Compound & System & Method & Remark & Adsorption energy, defined as E(adsorbate/surface) − E(surface) − E(free adsorbate) [eV] \\
\hline
Si(OEt)4 adsorbed on bare hexagonal La2O3(0001) & undissociated, 0.83 molecules/nm² & ωB97M-V//r²SCAN+rVV10 & not checked against measurements & -2.59 \\